Computed values

Formula, System, Theory, Remark, Energy change on moving the solute from an interstitial site in bulk Ru to the segregation site [eV]
O at the (21-31) twin boundary in hcp Ru, "substituting for Ru 0.6 Å from the boundary plane, one solute atom per 0.93 nm²", r²SCAN, this method missed its lab check; the solute relaxes over 1 Å off that site, -1.32
H at the coincidence interface of Ru(0001) with N-terminated TiN(111), "most stable interstitial site, one solute atom per 1.01 nm², matched at 16:13 surface cells, rotated by 13.9°, TiN strained by 0.3% and 0.3%", r²SCAN, "not checked against measurements; an idealized interface, with no sites tried inside the TiN", 0.03